First-principles data

1. a-InGaO (In:Ga = 1:1), O atom (bonded to 1 In and 2 Ga; 3.76 Å from the defect) at interstitial H (charge +1; as a hydroxyl; nearest metals Ga at 2.4 Å, Ga at 2.7 Å, In at 2.8 Å, In at 2.8 Å and In at 2.8 Å): DFT-r2SCAN (remark: such values missed their lab check; a learned potential made the glass) ¹⁷O quadrupolar coupling constant C_Q 5.00 MHz, quadrupolar asymmetry parameter ηQ 0.27